RhFeMnGe [F-43m], -1.6% biaxial strain parallel to (111)
functional: DFT-r2SCAN
theoretical bandgap energy: 0.0 eV

Al6Ag2NiMo [Amm2], P = 6 GPa
functional: HISS
mean density of states in a window of roughly ±0.2 eV centred on EF: 0.163 states/eV per atom